Crystal, Symmetry, Case, Functional, Remark, Result
post-perovskite MgGeO3, -, "Cu_Ge, substitution level 1/6", PBEsol+U+SOC, -, "net spin moment of the cell 0.999 μB; largest spin moment on one atom 0.572 μB; largest orbital moment on one atom, in size 0.039 μB"
tetragonal KTlSe2, #140, -, HSE06, -, calculated band gap 2.0 eV
SnGeSi4, Pm, "B substituting for Si (site 4 of 8), 1 in 16", PBEsol, doubtful, substitution energy 0.7 eV
Pd8Zn2P, P4/mmm, "Cd substituting for Zn, 1 in 8", r2SCAN, -, lattice constant a 3.886 Å; lattice constant c 10.77 Å; mean distance from the doped site to its 12 nearest neighbours 2.816 Å; change in volume per atom 0.837 %